Simulation summary

* BaSrTi₂O₆ (barium strontium titanium oxide) (P4mm), biaxially strained by +1.5% in the (001) plane: PBEsol (remark: doubtful) directionally averaged hole effective mass (harmonic mean) 1.183 mₑ